DFT results

a shorted capacitor of polar (Pca21) HfO2 (111) between Ru(0001) electrodes, 6 cation planes thick, hcp Ru strained to fit the film, abrupt single-domain model, polarization counted from cubic fluorite, with 1/2 F added for each outermost cation at its top interface, at the top electrode by PBEsol with a finer k-mesh on r2SCAN+rVV10 geometries (remark: the same calculation in r2SCAN+rVV10 missed its lab check; includes any change in the interface's bonding) → n-type Schottky barrier for P away from the electrode relative to P toward it 0.29 eV
MFM capacitor at V = 0 (film: Pca21 Hf0.5Zr0.5O2 (001), both electrodes: W (110)), 8 cation planes thick, ordered alloy, bcc W strained to fit the film, abrupt single-domain model, polarization counted from cubic fluorite, with Ti in place of all the outermost cations at its top interface, at the bottom electrode by r2SCAN+rVV10 (remark: this method missed its lab check; includes any change in the interface's bonding) → n-type Schottky barrier for P away from the electrode relative to P toward it -0.49 eV, λ_eff -0.036 Å
a shorted capacitor of polar (Pca21) Hf0.5Zr0.5O2 (001) between N-ended TiN(111) electrodes, 8 cation planes thick, ordered alloy, rock-salt TiN strained to fit the film, abrupt single-domain model, polarization counted from cubic fluorite, with 1 O removed for each outermost cation at its top interface, at the top electrode by TASK on r2SCAN+rVV10 geometries (remark: the same calculation in r2SCAN+rVV10 missed its lab check; an electrode reconstructed; includes any change in the interface's bonding) → n-type Schottky barrier for P away from the electrode relative to P toward it 1.89 eV
short-circuited W(110)/wurtzite Ga0.67Sc0.33N(0001)/W(110) capacitor, 8 ML (cation planes), zigzag-chain ordering of the minority cation, bcc W coherently strained to the film, one domain by r2SCAN+rVV10 (remark: this method missed its lab check; an interface reacted; includes any change in the interface's bonding) → n-type Schottky barrier for P away from the electrode relative to P toward it -0.68 eV, λ_eff -0.025 Å